Simulation summary

Ba1 Cu1 O4 Pb1 (I4mm) was studied in SevenNet-l3i5 (machine-learned potential), where its enthalpy of formation equals -1.23 eV atom⁻¹.